Calculated properties

According to hybrid DFT (HSE06), Ta_Hf–Sr_Hf in HfO2 (space group Pca2_1, no. 29) (charge 0, spin 1/2, about C1 symmetry, nucleus: O with 1 O at 2.08 Å, 2 Hf at 2.08 Å and 1 Sr at 2.32 Å, with the most spin) (remark: this charge is never the stable one; the electron may be partly the host's own) has an isotropic part of the ¹⁷O hyperfine tensor of -54.8 MHz, a ¹⁷O anisotropic hfi parameter (A∥ − a)/2 of -97.0 MHz, a nuclear quadrupole coupling constant of ¹⁷O of -10.0 MHz, a nuclear quadrupole coupling asymmetry η of 0.39, a net unpaired spin inside the atomic Voronoi polyhedron of 0.598 electrons and a net s-electron spin within the atom's projector augmented-wave sphere of 0.011 electrons.